First-principles data

lizardite Mg$_3$Si$_2$O$_5$(OH)$_4$ (space group P6$_3$cm, No. 185) by r2SCAN+rVV10 => modulus of elasticity in shear 35.4 GPa, E 92.4 GPa, Poisson ratio 0.30, ρ 2.62 g cm⁻³, bulk modulus B 67.2 GPa, universal anisotropy index A^U 6.8 [lab value: density 2560 kg/m³ (antigorite); Mg3Si2O5(OH)4 (chrysotile): Young's modulus 162 GPa (natural asbestos fibre)]